According to DFT-r2SCAN, Hf2ZnAl in Amm2 has a ρλ along the worst axis of 19.5 ×10⁻¹⁶ Ω m².
At the r2SCAN+rVV10 level, Y6AuBr10 in P-1 shows a ρλ along the worst axis of 101 ×10⁻¹⁶ Ω m².
According to DFT-r2SCAN, Ba₃ZnAl₄ in Pmmn, No. 59 has a ρλ along the worst axis of 107 ×10⁻¹⁶ Ω m².
At the DFT-r2SCAN level, La₉In₄ in I4/m, No. 87 shows a ρλ along the worst axis of 38.1 ×10⁻¹⁶ Ω m² and a spin polarisation of the current of -12 %.
At the DFT-r2SCAN level, TiWB in Fmmm, No. 69 shows a ρλ along the worst axis of 16.1 ×10⁻¹⁶ Ω m².
At the DFT-r2SCAN level, ScPt₆Zn₅ in Cmmm, No. 65 shows a ρλ along the worst axis of 21.2 ×10⁻¹⁶ Ω m².
At the DFT-r2SCAN level, CaLaInSn in Pmmm, No. 47 shows a ρλ along the worst axis of 24.6 ×10⁻¹⁶ Ω m².
According to r2SCAN+rVV10, La₄Zn₃Sb₈ in I4̄2m, No. 121 has a ρλ along the worst axis of 158 ×10⁻¹⁶ Ω m².
At the DFT-r2SCAN level, SrPd₂As in Pnma, No. 62 shows a ρλ along the worst axis of 65.1 ×10⁻¹⁶ Ω m².
At the DFT-r2SCAN level, La3Rh9P2 in P-3m1 shows a ρλ along the worst axis of 29.8 ×10⁻¹⁶ Ω m² and a spin polarisation of the current of -21 %.
At the DFT-r2SCAN level, Pt₁₂AgZn₃ in P4/mmm, No. 123 shows a ρλ along the worst axis of 9.67 ×10⁻¹⁶ Ω m².
According to DFT-r2SCAN, La4Rh3Zn in Pmm2 has a ρλ along the worst axis of 19.5 ×10⁻¹⁶ Ω m².
According to r2SCAN+rVV10, BaCuAs in P63/mmc has a ρλ along the worst axis of 357 ×10⁻¹⁶ Ω m².
At the r2SCAN+rVV10 level, La₈PtAs₃Te₄ in R3̄m, No. 166 shows a ρλ along the worst axis of 51.9 ×10⁻¹⁶ Ω m² and a spin polarisation of the current of 9 %.
According to DFT-r2SCAN, Ir₂TaSi in Cmcm, No. 63 has a ρλ along the worst axis of 24.8 ×10⁻¹⁶ Ω m².
At the DFT-r2SCAN level, ZrCuSi in I4/mmm shows a ρλ along the worst axis of 18.6 ×10⁻¹⁶ Ω m².
At the DFT-r2SCAN level, Hf₂Ti₄Al₃C₃ in C2/c, No. 15 shows a ρλ along the worst axis of 55.5 ×10⁻¹⁶ Ω m².
According to DFT-r2SCAN, ZrNb in P4/nmm, No. 129 has a ρλ along the worst axis of 10.5 ×10⁻¹⁶ Ω m².
According to DFT-r2SCAN, Ti₅Ir₆Al in Immm, No. 71 has a ρλ along the worst axis of 54.0 ×10⁻¹⁶ Ω m².
At the DFT-r2SCAN level, Zr2Pd9Ga in P4/mmm shows a ρλ along the worst axis of 38.6 ×10⁻¹⁶ Ω m².
At the r2SCAN+rVV10 level, Ba₆Sb₂I₃Br in C2/m, No. 12 shows a ρλ along the worst axis of 42.3 ×10⁻¹⁶ Ω m².
At the DFT-r2SCAN level, Fe₄Rh₂Ir₃ in C2/m, No. 12 shows a ρλ along the worst axis of 24.8 ×10⁻¹⁶ Ω m².
According to DFT-r2SCAN, Ti₂SbN in P6₃/mmc, No. 194 has a ρλ along the worst axis of 13.5 ×10⁻¹⁶ Ω m².
According to DFT-r2SCAN, IrB₃ in P6₃/mmc, No. 194 has a ρλ along the worst axis of 12.2 ×10⁻¹⁶ Ω m².
At the DFT-r2SCAN level, Ti₂Nb₄Mo₃ in P3̄m1, No. 164 shows a ρλ along the worst axis of 8.69 ×10⁻¹⁶ Ω m².
At the DFT-r2SCAN level, Sr₂Pt₅Si₃ in Ibam, No. 72 shows a ρλ along the worst axis of 45.5 ×10⁻¹⁶ Ω m².
At the DFT-r2SCAN level, Mg₂Ir₅B₂As in P4/mbm, No. 127 shows a ρλ along the worst axis of 31.8 ×10⁻¹⁶ Ω m².
At the DFT-r2SCAN level, YMg₅Ag₂ in Immm, No. 71 shows a ρλ along the worst axis of 14.3 ×10⁻¹⁶ Ω m².
According to DFT-r2SCAN, La₂Pd₄AgAl₃ in P4̄m2, No. 115 has a ρλ along the worst axis of 27.5 ×10⁻¹⁶ Ω m².
According to DFT-r2SCAN, Sc8GeSe4S3 in R-3m has a ρλ along the worst axis of 28.8 ×10⁻¹⁶ Ω m².
At the DFT-r2SCAN level, Ni₆GaAl₂ in P3̄m1, No. 164 shows a ρλ along the worst axis of 11.7 ×10⁻¹⁶ Ω m².
According to DFT-r2SCAN, TaW₅Mo₆ in Immm, No. 71 has a ρλ along the worst axis of 10.3 ×10⁻¹⁶ Ω m².